Computed values

We ran DFT-PBE on Mo6TaTi [P4/mmm, tetragonal] and found that its E_f is -0.1 eV atom⁻¹.
When Ag2Fe2B2O7 [Cc] is calculated with PBE+U, the E_f is -1.8 eV atom⁻¹.